First-principles data

Task: estimate the ωB97M-V with measured sublimation enthalpies result for the reaction Rh(C2H4)2Cp(g) + 49/6 O3(g) → Rh(s) + 9 CO2(g) + 13/2 H2O(g) (remark: this method missed its lab check).
Answer: change in enthalpy on reaction, ΔH, at 298 K -69.98 eV

Task: estimate the CCSD(T) with measured sublimation enthalpies result for the reaction NiCp2(g) + 10 O2(g) → Ni(s) + 10 CO2(g) + 5 H2(g).
Answer: change in enthalpy on reaction, ΔH, at 298 K -43.36 eV

Q: What does ωB97M-V with measured sublimation enthalpies and rev-vdW-DF2's formation energy of the solid give for the reaction Ti(C6H6)2(g) + SiH3N(CH3)2(g) → TiSi(s) + 2 C6H6(g) + CH3NCH2(g) + 2 H2(g) (remark: this method missed its lab check)?
A: The change in enthalpy on reaction, ΔH, at 298 K is -1.11 eV.

Q: What does ωB97M(2) with measured sublimation enthalpies and rev-vdW-DF2's formation energy of the solid give for the reaction TiCpCl3(g) + 1/2 H2(g) + 7/2 SiH4(g) → TiSi2(s) + 3/2 SiCl2(g) + 5 CH4(g) (remark: the same calculation in ωB97M-V missed its lab check)?
A: The change in enthalpy on reaction, ΔH, at 298 K is -3.13 eV.

Q: What does ωB97M(2) with measured sublimation enthalpies give for the reaction 3 Zn(C2H5)2(g) + MoOCl3(g) → Mo(s) + 3 Zn(C2H5)Cl(g) + 5/2 C2H4(g) + CO(g) + 5/2 H2(g) (remark: the same calculation in ωB97M-V missed its lab check)?
A: The change in enthalpy on reaction, ΔH, at 298 K is 0.12 eV.

Task: estimate the ωB97M(2) with measured sublimation enthalpies result for the reaction Ir(hfac)(CO)2(g) + 9/2 H2(g) + 3/2 O2(g) → Ir(s) + CF3CHO(g) + CO2(g) + 3 CO(g) + CH4(g) + H2O(g) + 3 HF(g) (hfac: hexafluoroacetylacetonate) (remark: the same calculation in ωB97M-V missed its lab check).
Answer: change in enthalpy on reaction, ΔH, at 298 K -7.06 eV

Task: estimate the CCSD(T) with measured sublimation enthalpies result for the reaction WO2Cl2(g) + 3 H2(g) → W(s) + 2 HCl(g) + 2 H2O(g).
Answer: change in enthalpy on reaction, ΔH, at 298 K 0.42 eV